DFT results

InAlS$_3$(11$\bar{2}$0) surface [R3c, #161], 12.7-Å-thick slab
functional: HSE06+D3(BJ)
VBM depth below vacuum: 7.0 eV